Simulation summary

single Ni-for-Ti substitution in the uppermost atomic plane of Ti(0001); rev-vdW-DF2 (remark: this method missed its lab check on pure metals; magnetic, but relaxed without spin); substitution energy relative to bulk Ti and ferromagnetic bulk Ni: -0.62 eV; segregation energy relative to the equivalent site 4.5 Å below the surface (negative if this site is favored): -0.35 eV
monoclinic ZrO2 (P2_1/c), Ru_{Zr} center, charge -1, spin 1/2, about C1 symmetry, nucleus: O with 3 Zr at 2.14 to 2.26 Å and 1 Ru at 2.16 Å, 2.16 Å from the atom with the most spin; r²SCAN on HSE06 geometries; ¹⁷O nuclear quadrupole coupling e²Qq/h: -2.34 MHz; atomic spin population (Voronoi partitioning): 0.023 electrons
Ru (P63/mmc), Cl-F pair (Cl off-centre on a vacant Ru site and F off-centre on a vacant Ru site), 96-site supercell, 4.37 Å apart, on lattice sites 4.27 Å apart, sharing no host neighbours, Cl beside 3 Ru, F beside 3 Ru; DFT (r2SCAN) (remark: this method missed its lab check on indium's pairs in Cu and Ag; may include binding to the vacancies beside the guests); E_b (positive if bound): 0.035 eV
amorphous InGaZnO4 surface carrying 6.9 × 10¹⁴ OH/cm², band of the symmetric Si-O stretch of O bonded to C and Si (mixed with the O-C stretch of CH2 bonded to C and O; Ga-O stretch of O bonded to Ga and Si; one mode per cell) at the reacting site after the step O-H* + Si(OEt)4 → O-Si(OEt)3* + EtOH, 1.2 nm² cell; rev-vdW-DF2 (remark: such values missed their lab check in r2SCAN+rVV10; one small patch, and a learned potential made the glass; the product may have lower forms); harmonic frequency: 682 1/cm
hexagonal Ta2AlC (P6_3/mmc), vacancy-mediated osmium diffusion, on Al's site, paired with a vacancy of Al; DFT (r2SCAN) (remark: this method missed its lab check); activation energy of diffusion at a fixed vacancy concentration: 1.12 eV
an extra P atom in amorphous Ir45Ta55, relaxed from the largest voids, mean over sites; DFT (r2SCAN) (remark: a learned potential made the glass); QTAIM charge of P at the equilibrium position: -0.77 e; Bader volume of P at its equilibrium site: 14.0 Å3; P magnetic moment at the energy minimum: 0 μB; nearest-neighbour distance from P at its equilibrium position: 2.32 Å
an O vacancy near the interface of Al2O3 on Si(001), 2.8 Å into the amorphous Al2O3 from interface 1, the upper (001) face of Si against Al2O3, total charge 0, reaction: the O vacancy + H2 → 2 H on its cations; DFT (r2SCAN) (remark: one path at one site in one model; not checked against measurements); energy of the initial state with respect to the neutral site plus free H2: 0.28 eV; energy of the transition state with respect to the neutral site plus free H2: 0.98 eV; formation energy of the final state from the neutral site and gas-phase H2: -0.90 eV
amorphous In-Ga-Zn-O (In:Ga:Zn = 2:3:1), O atom (bonded to 2 In and 2 Ga at 1.86 to 2.23 Å), defect-free, quenched sample 4; r²SCAN with semicore states (remark: such values missed their lab check; a learned potential made the glass; the sign means little, as η is near 1); oxygen-17 quadrupolar coupling C_Q: 2.47 MHz
amorphous In-Ga-Zn-O (In:Ga:Zn = 10:1:1), Ga atom (with a share of the trapped electrons; neighbours O at 1.84, 1.88 and 1.94 Å; nearest metal In at 2.90 Å; 1.72 Å from the defect) at an O vacancy (charge 0; the missing O was bonded to 3 In and 1 Ga; nearest metals Ga at 1.7 Å, In at 1.9 Å, In at 2.4 Å, In at 2.9 Å and In at 3.5 Å); DFT (r2SCAN) (remark: such values missed their lab check; a learned potential made the glass); ⁷¹Ga C_Q: 12.3 MHz; η (EFG): 0.43
HCl-induced Zr–O bond scission in Zr(OSiH3)2(OH)-OSiH3 (a cluster representing zirconium silicate) in water, 3 further explicit waters, etchant at 1 mol/L, its parts already together, a path on which the metal first binds the new group; ωB97M-V/SMD//B3LYP-D4 (remark: this method missed its lab check; the change with temperature is unreliable; B3LYP-D4 and ωB97M-V disagree, so the saddle may be misplaced; the metal has fewer neighbors than in many solids, so may react far more easily than its film; the metal may hold too few waters; ωB97M-V's barriers on metals are below measured ones; forms with a further bridge, which can be much lower, were left out); effective activation Gibbs energy at 80 °C (maximum rise above the lowest preceding minimum, reactants included): 53.2 kJ/mol; log10 of the reaction rate per bond in 1/s from the Eyring equation at 80 °C with the preassociated etchant complex at 1 M: 5.0
orthorhombic HfO2 (Pca2_1), C_{O}–N_{O} center, charge +3, at a 3-fold site of O, C1 symmetry, atom: the defect's N, with 1 C and 3 Hf as neighbours; DFT (r2SCAN) (remark: the structure may be metastable in r2SCAN); maximum eigenvalue of the atom's 3×3 on-site Hessian block (all other atoms frozen): 60.8 eV/Å²; intermediate principal value of the onsite force-constant tensor Φ_ii (all other atoms clamped): 25.2 eV/Å²; self-force constant along the softest principal axis with the rest of the lattice frozen: 6.06 eV/Å²
product complex of the gas-phase abstraction Ru(MeCp)2 + O → Ru(cyclo[C(CH2)CHCHCHCH])(MeCp) + OH, triplet; ωB97M-V//ωB97X-D3(BJ) (remark: not checked against measurements); enthalpy at 298 K with respect to the infinitely separated reactants: -109.7 kJ/mol
short-circuited W(111)/wurtzite Al0.86B0.14N(0001)/W(111) capacitor, 8 cation planes thick, ordered alloy with zigzag chains of the rarer cation, bcc W strained to fit the film, abrupt single-domain model, planes counted from the interface that the polarization points away from; r²SCAN+rVV10 (remark: not checked against measurements); out-of-plane polar cation–anion displacement in cation layer 7: 0.55 Å; out-of-plane polar cation–anion displacement in cation layer 8: 0.60 Å
alpha-Al2O3 (R-3c), Ru_{i} center, charge 0, spin 1, about S6 symmetry, nucleus: Al with 6 O at 1.85 to 2.01 Å, 2.81 Å from the atom with the most spin, mean of 6 alike; PBEsol on HSE06 geometries (remark: the ground state is unsure; the isotropic part lacks core polarization); isotropic hyperfine parameter a for ²⁷Al: -1.27 MHz; ²⁷Al dipolar hyperfine coupling b (A_∥ = a_iso + 2b): 0.71 MHz
diffusion of the pair of substitutional S and a vacancy on Cu sites along the coincidence interface of Al-terminated θ-CuAl2(001) with TiN(001), matched at 1:4 surface cells, rotated by 0°, TiN strained by 0.3% and 0.3%; RPBE (remark: the same calculation in r2SCAN missed its lab check; an idealized interface; a path might leave an antisite behind; a lower path may exist); migration energy along [010]: 1.39 eV; migration energy along [-100]: 1.39 eV
ScAl (Pm-3m), interstitial B, most stable site, B next to 2 Al and 4 Sc, B taken from B2H6 with release of H2; RPBE on rescaled r²SCAN geometries (remark: not checked against measurements); solution energy without ZPE correction: 1.01 eV; solution energy including r2SCAN zero-point energy: 0.70 eV